DFT results

At the r2SCAN level, W₄HfC₅ (space group #194) shows a shear elastic modulus of 265 GPa and an elastic modulus (E) of 641 GPa.
According to r2SCAN+rVV10, AlLi₂Cs₃As₂Te (space group #67) has a shear elastic modulus of 14 GPa and an elastic modulus (E) of 34 GPa.
According to r2SCAN, Y2MgSe4 (space group Fd-3m) has a shear elastic modulus of 21 GPa and an elastic modulus (E) of 57 GPa.
According to r2SCAN+U, Ti₆Sr₂O₁₃ (space group #12) has a shear elastic modulus of 62 GPa and an elastic modulus (E) of 161 GPa.
According to r2SCAN, Al₂Rh₃Ti (space group #164) has a shear elastic modulus of 54 GPa and an elastic modulus (E) of 149 GPa.
According to r2SCAN+U, Ni₁₆GdBa₁₄KO₃₂ (space group #6) has a shear elastic modulus of 28 GPa and an elastic modulus (E) of 75 GPa.
According to PBEsol, fluorite-type cobalt disilicide has a shear elastic modulus of 75 GPa and an elastic modulus (E) of 199 GPa. Experimentally, it has a Young's modulus of 160 GPa.
According to r2SCAN+U, copper(II) metaborate (space group #122) has a shear elastic modulus of 114 GPa and an elastic modulus (E) of 286 GPa.